Computed values

Formula, System, Method, Remark, Ea from the adsorbed reactant [eV]
reaction Ir(MeCp)(cod)* → Ir(cyclo[C(CH2)CHCHCHCH])(cod)* + H* on Ir(211) precovered with 5.5 H per nm², "1.82 nm² cell, cod: 1,5-cyclooctadiene", RPBE//rev-vdW-DF2, "an adsorbate's ring lies on the surface, and has nearly left its metal; the barrier may be far too high, as the path may not begin at the reactant's lowest pose; the reactant is unbound in this method, so this means little", 1.15
reaction Ni(CH2CHCH2)(Cp)* → Ni(Cp)* + CH2CHCH2* on Ni-terminated δ-Ni2Si(100) (axes b < a < c) precovered with 3.8 Cl per nm², 1.05 nm² cell, rev-vdW-DF2, "this method missed its lab check on clean surfaces' barriers; the layer rearranges into a higher form than its reference, and a lower one may exist; the barrier may be too high, as the path starts above the reactants' lowest state", 0.53